Compound  Case  Theory  Remark  r(O–O) [Å]  Highest harmonic vibrational frequency of the defect atoms (host fixed) [cm⁻¹]  ⟨q_Bader⟩ of those O atoms [e]
an interstitial O2 molecule in amorphous InGaZnO4 of low density (4.75 g/cm³)  charge 0, as a triplet O2 molecule, with O bonded to no metal, and O bonded to no metal  r2SCAN meta-GGA  a learned potential made the glass  1.205  1615  -0.01